DFT results

compound; case; method; remark; result
bare Cu(111); "Cl atom (in ClH2Si; bonded to Si) of reacted SiH3Cl (split into ClH2Si (on Cu) and H (on Cu)), coverage 1.14 per nm²"; PBEsol ΔSCF on r2SCAN+rVV10 geometries; "not checked against measurements; other products may be lower"; ΔBE(Cl 2p3/2) vs. Cl bonded to Si in SiH3Cl(g) (adsorbate-free surface work function Φ added) -2.49 eV
Mo(CH3NCH2)(N(CH3)2)3 adsorbed on Mo(321); -; rev-vdW-DF2; some starts fell apart, so it may be short-lived; "q_ads (Bader) -0.79 e; ΔWF on adsorption, 1.67 nm² per adsorbate -1.11 eV; maximum harmonic vibrational wavenumber of the adsorbate 3074 1/cm"